Computed values

Crystal  Symmetry  Method  Result
MnIr8 intermetallic  I4/mmm  r2SCAN meta-GGA  width of the hyperbolic range of photon energy 0.00 eV; chroma C* 0.0; lightness L* 88; redness a* 0.00; yellowness b* 0.0; least plasma energy over polarisations 5.66 eV
Li4ZnTeO6  C2  r2SCAN meta-GGA  net magnetic moment 0.00 μB/atom
CaCuGe2O6  C2/c  r²SCAN+U  net magnetic moment 0.00 μB/atom
KNaSmTaO5  P4/nmm  r2SCAN meta-GGA  lattice thermal conductivity in its best direction at 300 K by the Boltzmann equation in r2SCAN 3.20 W/(m K)